1. hexagonal MoSe$_{2}$(0001) grown on rhombohedral Bi$_{2}$Te$_{3}$(0001): r²SCAN+rVV10 separation work 0.265 J m-2, shortest nearest-neighbor distance across the interface 3.65 angstrom, interface dipole barrier 0.0531 eV
2. I41/amd Mo2N(100) on Pm-3m BaSnO3(100), fit 2: r²SCAN+rVV10 (remark: this method failed a lab check: work of separation) separation work 3.11 J m-2
3. cubic AlAs(110) grown on rhombohedral KDyS$_{2}$(10$\bar{1}$4): r²SCAN+rVV10 separation work 0.695 J m-2, shortest nearest-neighbor distance across the interface 2.35 angstrom, interface dipole barrier 1.53 eV
4. hexagonal La(0001) grown on scheelite-type CaWO$_{4}$(112): r²SCAN+rVV10 (remark: this method failed a lab check: work of separation) separation work 1.84 J m-2
5. Pm-3m KMgF3(100) on Cmcm BaZnOS(010): r²SCAN+rVV10 separation work 0.469 J m-2, shortest nearest-neighbor distance across the interface 2.59 angstrom, interface dipole barrier -0.191 eV
6. ζ-Fe2N-type W$_{2}$C(010) grown on β-Li$_{3}$Sb(111): r²SCAN+rVV10 (remark: this method failed a lab check: work of separation) separation work 2.13 J m-2
7. Pm-3m SrTiO3(110) on P21/c La2Si2O7(011): r²SCAN+rVV10 separation work 0.893 J m-2, shortest nearest-neighbor distance across the interface 2.39 angstrom, interface dipole barrier 0.183 eV
8. full-Heusler Co$_{2}$FeAl(110) grown on orthorhombic CaZrO$_{3}$(100): r²SCAN+rVV10 (remark: this method failed a lab check: work of separation) separation work 1.34 J m-2